First-principles data

We ran the study of doping limits (r2SCAN+rVV10, against HSE06's band edges) on monoclinic Y₂Ge₃Te₆ [C2/m, No. 12] and found that its p-type pinning energy relative to the VBM is 0.47 eV, its n-type doping limit below the conduction band minimum is 1.40 eV and its lesser of the p-type doping limit above EV and the n-type doping limit below EC is 0.47 eV. We ran HSE06 on monoclinic Th₁₂AlCs₂₃Se₃₆ [Cm, No. 8] and found that its ΔEf is -1.7 eV per atom. When orthorhombic Mo₂VC₂ [Cmcm, No. 63] is calculated with r2SCAN, the bulk elastic modulus is 316 GPa. We ran r2SCAN on tetragonal W₁₇Ta₅SiSb [I4mm, No. 107] and found that its magnetic moment is 0.0 μB/atom. When the (11-20) surface of BaSnF6 [R-3] (against: Si) is calculated with r2SCAN+rVV10, the ionization energy (IE) calculated with a semilocal XC functional is 9.99 eV and the E_vac − E_CBM (semilocal DFT) is 3.64 eV. When the (110) surface of Mn2Ga5 [P4/mbm] is calculated with r2SCAN, the γ_surf is 1.1 J/m^2. We ran HSE06+D3 on orthorhombic Ga₈Zn₃O₃N₈HF [Pmn2₁, No. 31] and found that its calculated band gap is 2.4 eV. We ran r2SCAN+rVV10 on Ba3Ge2N2 [P21/m] and found that its ΔEf is -0.8 eV per atom. We ran r2SCAN+rVV10 on a hexagonal AgSrBa₂AsTe₂(101̄2) slab [P6₃/mmc, No. 194] and found that its γ_surf is 0.8 J/m^2. When tetragonal MnMgSi [P4/nmm, No. 129] is calculated with r2SCAN, the calculated band gap is 0.0 eV. When the (20-23) surface of HoScRe3Os [P63mc] is calculated with r2SCAN, the γ_surf is 2.7 J/m^2. We ran r2SCAN+rVV10 on rhombohedral Y₃RbS₄ [R3̄m, No. 166] and found that its density ρ is 4.20 g/cm^3, its cohesive energy is 5.51 eV per atom and its N(EF) is 0.322 per eV per atom. We ran r2SCAN on Ni2CuZn [P4/mmm] and found that its calculated band gap is 0.0 eV. When Na2ZnSi2P4 [P-4m2] is calculated with r2SCAN+rVV10, the ΔEf is -0.3 eV per atom. When orthorhombic GaMgYO₄ [Pnma, No. 62] is calculated with HSE06, the calculated minimum direct energy gap is 5.61 eV. When triclinic Nb₃BiNa₁₁KO₁₆ [P1, No. 1] is calculated with r2SCAN, the cell volume per atom is 13 A^3/atom. When monoclinic Cu₂La₄Te₃ [C2/m, No. 12] is calculated with r2SCAN, the ΔEf is -1.3 eV per atom. We ran an optimally tuned hybrid (PBE-based) on orthorhombic TiAlRbO₄ [Pna2₁, No. 33] and found that its tuned fraction of short-range exact exchange is 28.5 % and its spread of the Wannier function used for tuning is 1.16 Å². When orthorhombic Be₂GeSiN₄ [Pmc2₁, No. 26] is calculated with r2SCAN, the bulk elastic modulus is 224 GPa. When monoclinic Mo₃MgB₈ [C2/m, No. 12] is calculated with r2SCAN, the cell volume per atom is 9 A^3/atom. We ran r2SCAN on Hf2TiO6 [P-1] and found that its ΔEf is -3.6 eV per atom. When trigonal Ti₂ThO₆ [P3̄1m, No. 162] is calculated with HSE06, the magnetic moment is 0.0 μB/atom. We ran r2SCAN on a tetragonal KBa₂O₅As(112) slab [I4/mcm, No. 140] (remark: may be polar) and found that its γ_surf is 1.1 J/m^2. We ran r2SCAN on monoclinic TiCaTeO₆ [P2₁, No. 4] and found that its cell volume per atom is 12 A^3/atom. We ran r2SCAN on tetragonal PtCoN [P4/mmm, No. 123] and found that its magnetic moment is 0.0 μB/atom. When tetragonal GaY₄S₃ [I4/mmm, No. 139] is calculated with r2SCAN+rVV10, the G is 57 GPa and the elastic modulus (E) is 140 GPa. When a cubic Sc₄Si₃(100) slab [I4̄3d, No. 220] is calculated with r2SCAN, the γ_surf is 1.5 J/m^2. When orthorhombic GaWB [Cmcm, No. 63] is calculated with r2SCAN, the magnetic moment is 0.0 μB/atom. We ran r2SCAN on orthorhombic W₄Cu₂O₁₁Te₂ [Ccce, No. 68] and found that its cell volume per atom is 16 A^3/atom. We ran r2SCAN on Mg2SeS [P-6m2] and found that its ΔEf is -1.5 eV per atom. When hexagonal Al₈PaTh₃ [P6/mmm, No. 191] is calculated with r2SCAN (remark: the magnetic order is undecided), the maximum atomic magnetic moment μ_max is 0.92 μB, the magnetization is 0.04 T, the abs(P(EF)) is 16 % and the energy change from FM to the most stable non-FM ordering is 1 meV per magnetic atom. We ran r2SCAN on Tm2Te2Se [R-3m] and found that its bulk elastic modulus is 21 GPa.